Calculated properties

Ge2STe (Cm), neutral Ge-on-Te antisite, under -2% of biaxial strain in the (100) plane ({0001} on the underlying hexagonal axes), 36-atom cell, from the pure elements | r²SCAN (remark: doubtful: it includes the strain energy of another functional's geometry) | formation energy E_f: 1.13 eV
Sr2TiSnO6 (I4/m) | PBEsol0 | calculated band gap E_g: 5.51 eV
CoPt2Si6 (Immm) | PET-OMat-S (machine-learned potential) | volume per atom: 15.1 Å³/atom
LiTiO2 (I41/amd), (100) surface, 6.1 Å film | GGA-PBE | work function Φ: 2.37 eV
rutile germania (100) (P4_2/mnm, tetragonal), slab thickness = 4.4 Å | PBE+D3(BJ) | surface energy per unit area: 1.10 J/m2
SnSb2Te4 (R-3m, rhombohedral), ultrathin sheet, layer count 2 | DFT-LDA | electron affinity: 4.52 eV
tantalum vanadium oxide TaVO5 (P2_1/m, monoclinic), (010) surface plane, slab thickness = 7.5 Å | vdW-DF2 | electron affinity: 5.20 eV
ordered GeTe0.75Se0.25, ultrathin sheet | HSE (remark: doubtful: it includes the strain energy of another functional's geometry) | E_mix (reference: GeSe and GeTe sheets of the same type): 7.258 meV/atom